Calculated properties

Within rev-vdW-DF2, one scandium atom replacing a host atom in the outermost atomic plane of the stepped (211) face of rhodium (remark: this method missed its lab check on pure metals) is found to have a formation energy of substitutional Sc on the Rh site (referenced to the elemental solids) of -2.86 eV and a segregation energy ΔE$_{seg}$ referenced to a like site 4.5 Å beneath the surface (negative values favour this site) of -0.97 eV.

The Li-Zn pair ($\mathrm{Li_{Ga}}$–$\mathrm{Zn_{Ga}}$) in β-gallia (charge 0, spin 1/2, on the Ga site with 4 O at a mean 1.84 Å and the Ga site with 4 O at a mean 1.84 Å, about C1 symmetry, nucleus: Ga with 4 O at 1.82 to 1.87 Å, 1.87 Å from the atom with the most spin) was studied in HSE06 (remark: the isotropic part lacks core polarization), where its ⁶⁹Ga principal hyperfine coupling constant (smallest in magnitude) equals -72.8 MHz, its gallium-69 hyperfine parameter along the principal axis of second-strongest coupling equals -76.3 MHz and its largest-magnitude principal value of the ⁶⁹Ga hyperfine tensor equals -77.2 MHz.

the Si-terminated fluorite CoSi2(111) / 7 atomic planes of N-terminated rock-salt TaN(111) / Si-terminated fluorite CoSi2(111) junction (listed from the bottom up, matched at 9:13:9 surface cells, strained by up to 0.4%, each crystal's close-packed rows turned from the last one's by 14° then 14°, the two leads aligned) was studied in LAK + Landauer transport (remark: the same calculation in r2SCAN missed its lab check on sharp joins of pure metals; an idealized interface; a form of nearly equal energy has another resistance; a layer is distorted or partly rebuilt; tunneling, so only an order of magnitude), where its Sharvin-corrected specific resistance equals 205 fΩ m², its mean probability of electron backscattering at the interface equals 99.4 % and its conductance per area from the Landauer formula equals 0.004860 ×10¹⁵ S/m².

the decomposition of SiH$_2$I$_2$* into SiHI$_2$* and H* over Si-terminated C54 TiSi$_2$(111) with CH$_3$CH(CH$_3$)O preadsorbed at 4.4 × 10¹⁴ cm⁻² (1.36 nm² cell) was studied in harmonic transition-state theory on RPBE//rev-vdW-DF2 (remark: the surface itself rearranges; the layer rearranges into a lower form than its reference; an adsorbed state may be short-lived; the layer has a lower arrangement that the search missed; counts from the reactant's rearranged layer; the top may be too high, as its layer is in a higher form than the reactant's; the search may have missed a lower arrangement of the layer; the reactant is unbound in this method, so this means little), where its 200 °C forward rate constant, log10(k/s⁻¹) equals -25.0, its 300 °C forward rate constant, log10(k/s⁻¹) equals -18.5 and its 400 °C forward rate constant, log10(k/s⁻¹) equals -14.0.

Within r2SCAN, crystalline silicon (Fd-3m) with 7.7×10²⁰ cm⁻³ of selenium impurities occupying 1.56% of the lattice sites (periodic array of neutral dopants, at the undoped r2SCAN lattice, no spin-orbit coupling) (remark: not checked against measurements; its carriers are neither clearly free nor bound) is found to have a host-core-aligned shift of the valence band maximum (VBM) with doping of -0.095 eV, a VBM spectral weight of 97 % and a Se-projected weight of the valence-band edge of 1.9 %.

Si at an interstitial site ($\mathrm{Si_{i}}$) in rhombohedral lanthanum aluminum oxide (in the growth that favours it most, with chemical potentials relative to the elements of 0 eV for Si) was studied in r2SCAN with HSE06 band edges (remark: a lower state may be missing; an unsure finite-size correction; not checked against measurements), where its formation energy (charge +4, Fermi level at VBM) equals -5.60 eV and its energy of defect formation with the Fermi level at the gap centre equals 5.04 eV.

Within rev-vdW-DF2, SiH3N(CH3)2 adsorbed on Co/Si-terminated CoSi(100) precovered with 3.4 CH2CHCH2 per nm² (1.17 nm² cell) (remark: this method missed its lab check on clean surfaces; an adsorbed state may be short-lived; it may split as it lands) is found to have a ΔE$_{ads}$ (negative for stable adsorption) of -0.84 eV and a change in adsorption energy relative to the clean surface (positive = weaker binding) of 1.21 eV.

the Σ9 (221)[1-10] symmetric tilt grain boundary in fcc Al (pulled along its normal at 0 K with the lateral lattice held, 80-site bicrystal 5.6 Å across at its narrowest with boundaries 14 Å apart, 450 eV cutoff) was studied in PBEsol (remark: not checked against measurements), where its last normal stress before it first gives way equals 8.8 GPa.

The reaction La(tfac)2* + Htfac(g) → La(tfac)3* + H* (on O) (tfac = trifluoroacetylacetonate) at a top La atom (originally bonded to 6 O) on pristine (0001) facet of h-La$_2$O$_3$ (1.20 nm² cell) was studied in ωB97M-V//r2SCAN+rVV10 (remark: not checked against measurements; crowded by its periodic images), where its ΔE$_{uptake}$ of the ligand equals -2.22 eV.

An N atom (bonded to 2 C and Hf, and to In of the surface; one of 2 alike) of intact adsorbed Hf(NMe2)4 on bare (110) face of InP (coverage 0.68 per nm²) was studied in HSE06 ΔSCF on r2SCAN+rVV10 geometries (remark: not checked against measurements), where its N 1s XPS chemical shift vs. N bonded to 2 C and one Hf in gaseous tetrakis(dimethylamido)hafnium equals 0.41 eV.

Within PBEsol ΔSCF on r2SCAN geometries, the C-Si pair ($\mathrm{C_{N}}$–$\mathrm{Si_{B}}$) in h-boron nitride (P6$_3$/mmc, No. 194) (at the measured lattice, charge 0, atom: C with 2 B at 1.47 Å and 1 Si at 1.64 Å, part of the defect) (remark: such values missed their lab check) is found to have a C 1s core-level binding energy shift relative to substitutional C on the N site in charge state -1 of 1.85 eV.

O-site C with added H close to the a-Al$_2$O$_3$/a-InGaZn$_4$O$_7$ interface (6.6 Å into the amorphous InGaZn4O7 from interface 1) was studied in HSE06 (remark: one site in one model; the passivant doesn't stay bonded at the defect), where its total spin magnetic moment (q = +2) equals 1 μB and its Hirshfeld spin on the main spin-bearing atom, C, q = +2 equals 0.45 μB.